Sc4Pd3Au (R-3m) by r2SCAN meta-GGA → interband ε2 (0.5 eV) 30, interband ε2 (0.75 eV) 9.1, interband ε2 (1 eV) 9.4, interband ε2 (1.25 eV) 9.1, interband ε2 (1.5 eV) 6.4, interband ε2 (2 eV) 4.6
Zr2IrPt (Amm2, no. 38) by r2SCAN meta-GGA → interband ε2 (0.5 eV) 69, interband ε2 (0.75 eV) 41, interband ε2 (1 eV) 37, interband ε2 (1.25 eV) 27, interband ε2 (1.5 eV) 20, interband ε2 (2 eV) 19